Q: What does r2SCAN+rVV10 on r2SCAN geometries give for one impact of a neutral 25 eV Ar atom on uncovered MgO(100) substrate (along the surface normal, aimed 0.1 Å off the outermost atom (O), line of flight 0.09 Å from O at the top and 0.10 Å from Mg 2.1 Å down from the top, substrate at 0 K, at maximum projectile force) (remark: not checked against measurements; one trajectory, not a mean)?
A: The PE vs. resting slab + distant projectile is 9.02 eV.

Task: estimate the HSE06 (relaxed in HSE06) + transition-state theory with r2SCAN prefactors result for V_O defect in amorphous InGaZnO4 generated with a cooling rate of 270 K/ps (168-atom supercell, sample 1) (remark: a learned potential made the glass; not checked against measurements; corrected for the glass's own relaxation).
Answer: log10 of the diffusion pre-exponential factor D0 in cm²/s, charge state +2, 100 to 400 °C -0.2

Task: estimate the HSE06 ΔSCF on r2SCAN geometries result for Al on Hf's site next to interstitial Cu in monoclinic HfO2 (P21/c) (charge -2, atom: Cu with 3 O at 1.93 to 2.51 Å, 1 Al at 2.56 Å and 3 Hf at 2.56 to 2.75 Å, part of the defect) (remark: such values missed their lab check, which had only other elements).
Answer: ΔEB(Cu 2p) relative to Cu_Hf (q = -3) 1.83 eV

Q: What does harmonic transition-state theory on r2SCAN+rVV10//rev-vdW-DF2 give for the reaction SiH3N(CH3)2* → SiH2N(CH3)2* + H* on Si-terminated Mo3Si(110) precovered with 3.7 PF3 per nm² (1.35 nm² cell) (remark: the same calculation in rev-vdW-DF2 missed its lab check on clean surfaces' barriers; the layer rearranges into a higher form than its reference, and a lower one may exist; may be too fast, as any rise to the separated fragments isn't counted)?
A: The log10 of the forward rate constant in s⁻¹ at 200 °C is 12.0, the log10 of the forward rate constant in s⁻¹ at 300 °C is 12.3, the log10 of the forward rate constant in s⁻¹ at 400 °C is 12.4 and the decadic logarithm of the reactive sticking coefficient at 300 °C in the absence of blocking by the layer is 0.0.

Q: What does HSE06 ΔSCF on r2SCAN+rVV10 geometries give for an N atom (in C6H17HfN2Se; bonded to 2 C and Hf; one of 2 alike) of the adsorbed product of the step O-Hf(NEtMe)3* + H2Se → O-Hf(NEtMe)2(SeH)* + HNEtMe (earlier: Hf(NEtMe)4 binds at O-H and loses NEtMe as HNEtMe) on α-cristobalite SiO2(101) with 4.9 single silanols per nm² (coverage 0.61 per nm²) (remark: not checked against measurements; the product may have lower forms)?
A: The binding-energy offset of the N 1s photoemission line from that of N bonded to one Hf and 2 C in Hf(NMeEt)4 gas is -0.01 eV.

Q: What does rev-vdW-DF2 give for Ir(C2H4)2(2,4-pentanedionate) adsorbed on Ir(111) with a precoverage of 11.2 Al per nm² (1.61 nm² cell, acac: acetylacetonate) (remark: the surface itself rearranges; an adsorbed state may be short-lived; the search may have missed a lower arrangement of the layer)?
A: The q_ads (Bader) is -3.34 e, the adsorption-induced work function change is -0.60 eV and the harmonic ν_max of the adsorbate is 3103 cm-1.

Q: What does BEEF-vdW on rev-vdW-DF2 geometries give for an ordered monolayer of the amine C18H39N (R-NH2 → RNH2*, R = octadecyl) on bare Re(0001) (3.81 molecules per nm², 1 per cell) (remark: not checked against measurements)?
A: The energy of reaction per attached molecule starting from the unfunctionalised substrate and the gas (negative if downhill) is -1.87 eV and the work function of the unfunctionalized surface is 5.23 eV.

Task: estimate the binary-encounter-Bethe (BEB) theory on G0W0 levels//ωB97X-D3(BJ) result for gaseous Cu(hfac)(vtms) (name: (hexafluoroacetylacetonato)(vinyltrimethylsilane)copper) (remark: not checked against measurements).
Answer: maximum total electron ionization cross section σ_max 38.1 Å² and electron ionization (EI) cross-section peak energy 96 eV

Task: estimate the optB88-vdW//rev-vdW-DF2 result for the reaction Hf(MeCp)2* → Hf(MeCp)* + (MeCp)* on Si-terminated HfSi(210) (axes b < c < a) (remark: this method puts whole depositions too far uphill).
Answer: energy change of the surface reaction, each species adsorbed on its own -0.18 eV

Task: estimate the DD-PBE0 on HSE06 geometries result for Cr on La's site in hexagonal La2O3 (P-3m1) (charge -1, spin 2, about C1 symmetry, nucleus: Cr with 4 O at 2.00 to 2.11 Å, part of the defect and with the most spin).
Answer: atomic spin population (Voronoi partitioning) 3.723 electrons

Q: What does r2SCAN with HSE06 band edges give for the point defect Mn(Zr) in antiferroelectric PbZrO3 (remark: this method missed its lab check on levels)?
A: The zero-phonon transition energy for electron capture by the q = 0 defect is 2.04 eV, the Franck-Condon shift dFC for capture of an electron by a center of charge 0 is 1.29 eV, the mean phonon energy Eph for capture of an electron by the 0 charge state is 68 meV, the classical barrier for nonradiative electron capture in the 0 charge state is 0.11 eV and the emission FWHM at 300 K for electron capture in charge state 0 is 0.75 eV.

Task: estimate the r2SCAN+rVV10 result for Pt(MeCp)Me3 adsorbed on θ-TaN(0001), with a full layer of NH in the places of the next N (adsorbed as the whole molecule, 1.12 per square nanometre) (remark: an idealized termination).
Answer: adsorbate net charge from Bader analysis -0.01 e and work function change upon adsorption 0.08 eV

Q: What does HSE06 on r2SCAN geometries give for an ordered alloy with Bi on 1 of 8 N sites in AlN (P6_3mc) (hexagonal wurtzite, P3m1-symmetric Al8N7Bi cell with no net charge, stretched along [0001], free of lateral and shear stress) (remark: on a coarse k-mesh that may miss the band edges)?
A: The band gap at the r2SCAN peak stress (highest occupied to lowest unoccupied level, zero if the solute adds carriers) is 0.60 eV.

Q: What does r2SCAN give for an O atom (bonded to 1 In, 1 Ga and 2 Zn; to 1 In, 1 Ga and 1 Zn without the defect; 3.64 Å from the defect) at an O vacancy (charge 0; the missing O was bonded to 2 In, 1 Ga and 1 Zn; nearest metals Zn at 1.7 Å, In at 2.1 Å, In at 2.1 Å, Ga at 2.5 Å and In at 3.3 Å) in a-In–Ga–Zn–O with cation ratio In:Ga:Zn = 1:2:1 (remark: not checked against measurements; a learned potential made the glass; with the core hole its sign may differ)?
A: The initial-state oxygen 1s core-electron binding energy minus its mean value in the film without defects is -0.48 eV and the defect-induced initial-state shift in the O 1s binding energy of the same atom is -0.21 eV.

Task: estimate the r2SCAN result for MgZnO2 (Pmc21) with 6.25% of the Zn sites occupied by Si (1.3×10²¹ cm⁻³) (non-SOC calculation, ordered alloy host at its undoped r2SCAN lattice constants, periodic neutral impurity array) (remark: the same calculation in HSE06 missed its lab check).
Answer: a-axis optical effective mass of the pure host with the Fermi level rigidly shifted to give the same electron density 0.591 mₑ, optical (conductivity) effective mass of electrons in the b direction (undoped host, RBA, same carrier density) 0.612 mₑ and m*_opt ∥ c (undoped host, rigid bands, same n) 0.599 mₑ

Task: estimate the r2SCAN result for an O atom (neighbours Ga at 1.84 Å (which has 4 O), Ga at 1.92 Å (4 O), In at 2.18 Å (5 O); 3.68 Å from the defect) at an O vacancy holding one H (charge +1; as H on metal; the missing O was bonded to 1 In and 2 Ga; nearest metals In at 1.6 Å, Ga at 1.9 Å, Ga at 3.2 Å, In at 3.2 Å and Ga at 3.3 Å) in amorphous ternary oxide containing indium and gallium in a mole ratio of 2 to 1 (remark: such values missed their lab check; a learned potential made the glass; includes a lasting rearrangement of the glass).
Answer: ¹⁷O C_Q 5.16 MHz and asymmetry ηQ of the quadrupole coupling tensor 0.40